compound  space group  functional  result  measured
NaSr2AlP3  C2/m, no. 12  r²SCAN  electron effective mass along [100] 0.24 m_e; effective electron mass in the b direction 0.76 m_e  -
C17H12F4O  P-1, no. 2  r²SCAN+rVV10  electron m* at 8° relative to the a–b plane normal 5.8 m_e; me* at 15° from [1−10] 19 m_e  -
KCoUSe3  Cmcm, no. 63  r²SCAN+rVV10  electron m* (∥ c) 3.2 m_e; electron effective mass along [100] 3.9 m_e; effective electron mass in the b direction 4.4 m_e  -
Na3Pm2HoSe6  C2/m, no. 12  r²SCAN+rVV10  electron effective mass along [100] 0.44 m_e; effective electron mass in the b direction 0.45 m_e; conduction-band effective mass normal to the (001) plane 0.64 m_e  -
BaSc2Se4  Cmcm, no. 63  r²SCAN+rVV10  electron effective mass along [100] 0.31 m_e; effective electron mass in the b direction 0.68 m_e; electron m* (∥ c) 1.1 m_e  -
K2PmSmTe4  P2/m  r²SCAN+rVV10  electron m* at 2° relative to the a–b plane normal 0.72 m_e; electron effective mass perpendicular to that direction 0.42 m_e  -
Hg3SiSe2F6  P-3m1  r²SCAN+rVV10  effective mass of conduction electrons within the a–b plane 0.59 m_e; electron m* (∥ c) 1.2 m_e  -
BaCuO2  Cmcm  r²SCAN  electron m* (∥ c) 0.99 m_e  -
CsMgZnCl5  C2/c, no. 15  r²SCAN+rVV10  conduction-band effective mass at 20° from the a axis 0.49 m_e; electron effective mass perpendicular to that direction 0.42 m_e  -
Sr3V2O6  P-1  r²SCAN+U  me* at 12° from [111] 4.2 m_e; electron effective mass in a direction tilted 22 degrees from the c axis 18 m_e  -
hafnium germanate  I4_1/amd, no. 141  r²SCAN  effective mass of conduction electrons within the a–b plane 0.56 m_e; electron m* (∥ c) 0.40 m_e  -
MgSc2MoO6  P1, no. 1  r²SCAN+U  electron effective mass in a direction tilted 5 degrees from the c axis 3.3 m_e; conduction-band effective mass at 5° from the a axis 6.8 m_e  -
CsTlBeBr4  P21/m  r²SCAN+rVV10  conduction-band effective mass at 3° from the a axis 0.44 m_e; effective electron mass in the b direction 0.46 m_e; electron m* at 3° relative to the a–b plane normal 2.1 m_e  -
Na2MnGeBr6  R3  r²SCAN+U+rVV10  effective mass of conduction electrons within the a–b plane 1.7 m_e; electron m* (∥ c) 1.1 m_e  -
Na3LiWO5  P-1  r²SCAN  effective mass of electrons at an angle of 7° to the crystallographic b axis 3.3 m_e; me* at 15° from [101] 7.2 m_e; me* at 13° from [10−1] 11 m_e  -
Sr2CaIn2As4  C2/m, no. 12  r²SCAN+rVV10  effective electron mass in the b direction 0.13 m_e; electron m* at 15° relative to the a–b plane normal 0.36 m_e; conduction-band effective mass at 15° from the a axis 2.7 m_e  -
CsNdCr2O8  P2/c, no. 13  r²SCAN  effective electron mass in the b direction 9.5 m_e; me* at 21° from [101] 30 m_e; me* at 12° from [10−1] 39 m_e  -
zinc telluride  P6_422, no. 181  r²SCAN+rVV10  effective mass of conduction electrons within the a–b plane 0.26 m_e; electron m* (∥ c) 0.12 m_e  ZnTe (F-43m): electron mass 0.12 m_e (weighted average over directions); ZnTe (cubic, F-43m): electron mass 0.122 m_e
palladium(II) selenate  C2/c, no. 15  r²SCAN  electron effective mass in a direction tilted 16 degrees from the c axis 2.8 m_e; me* (16° from a*) 5.2 m_e; effective electron mass in the b direction 6.0 m_e  -
C18H32N8O6PtS4  P-1, no. 2  r²SCAN+rVV10  electron effective mass at 12° from the normal to the ac plane 23 m_e  -
BiSb3Te6  Cm, no. 8  r²SCAN+rVV10  effective electron mass in the b direction 0.12 m_e; electron m* at 4° relative to the a–b plane normal 0.15 m_e; conduction-band effective mass at 4° from the a axis 0.43 m_e  -
RbU2O6  Imma, no. 74  r²SCAN+U  effective electron mass in the b direction 10 m_e  -
Na2CaMnBr6  R3  r²SCAN+U+rVV10  effective mass of conduction electrons within the a–b plane 22 m_e  -
C4H3CuI2N2  P2_1/c, no. 14  r²SCAN+rVV10  electron effective mass in a direction tilted 4 degrees from the c axis 1.6 m_e; effective electron mass in the b direction 6.3 m_e; me* (4° from a*) 9.6 m_e  -
RbNa2PtF8  P2/m, no. 10  r²SCAN  electron effective mass along [101] 5.3 m_e  -
CoTaTe2  P3m1, no. 156  r²SCAN+rVV10  effective mass of conduction electrons within the a–b plane 0.76 m_e; electron m* (∥ c) 1.7 m_e  -
NaAtO3  Pnma, no. 62  r²SCAN  effective electron mass in the b direction 1.0 m_e; electron effective mass along [100] 1.6 m_e; electron m* (∥ c) 2.0 m_e  -
As2TeSe2  R3m  r²SCAN+rVV10  effective mass of conduction electrons within the a–b plane 0.11 m_e; electron m* (∥ c) 0.41 m_e  -
ordered Rb1.5K0.5CuSb  Pm, no. 6  r²SCAN+rVV10  effective electron mass in the b direction 0.30 m_e; me* at 6° from [10−1] 0.69 m_e; me* at 2° from [101] 0.77 m_e  -
Li4Fe2O5  Cmmm, no. 65  r²SCAN+U  effective electron mass in the b direction 5.2 m_e; electron effective mass along [100] 6.2 m_e  -
CsRbPbS2  C2/m, no. 12  r²SCAN+rVV10  effective electron mass in the b direction 0.23 m_e; me* (16° from a*) 3.0 m_e; electron effective mass in a direction tilted 16 degrees from the c axis 4.1 m_e  -
K2PbSnO4  Pmn2_1, no. 31  r²SCAN  electron effective mass along [100] 0.43 m_e; effective electron mass in the b direction 1.1 m_e; electron m* (∥ c) 1.1 m_e  -